DFT (PBE) predicts that Sb on the Ge site (next to 4 Si) in trigonal SnSi₂Ge₃ in P3m1 (substituted fraction x = 1/12) has a density of states within about 0.4 eV of the Fermi level of 0.164 states/eV per atom.
DFT (PBEsol) gives tetragonal BaMg₂Pb₂ in P4/nmm (remark: doubtful) a density of states within about 0.4 eV of the Fermi level of 0.257 states/eV per atom.
DFT (r2SCAN) gives HfZrTiN3 in P3m1 a density of states within about 0.4 eV of the Fermi level of 0.345 states/eV per atom.
rev-vdW-DF2 gives 1T-PtSe₂ in P-3m1 (biaxially strained by +1.5% in the (0001) plane) a density of states within about 0.4 eV of the Fermi level of 0.276 states/eV per atom.
rSCAN predicts that cubic Hf₄CN₃ in Pm-3m has a density of states within about 0.4 eV of the Fermi level of 0.267 states/eV per atom.
DFT (r2SCAN) gives C on the B site in MoAlB MAB phase (substituted fraction x = 1/10) a density of states within about 0.4 eV of the Fermi level of 0.222 states/eV per atom.
DFT (PBE) gives Se on the As site (site 1 of 4) in tetragonal ordered InAs₀.₅Sb₀.₅ in P4mm (substituted fraction x = 1/8) a density of states within about 0.4 eV of the Fermi level of 0.452 states/eV per atom.
optB88-vdW gives the neutral Mo self-interstitial in monoclinic TaMo₃S₆Se₂ in Pm (periodic cell with 24 atoms) (remark: doubtful: the cells may differ in a second way, such as a distortion that only some of them made, so their differences needn't come from the stated change) a density of states within about 0.4 eV of the Fermi level of 0.250 states/eV per atom.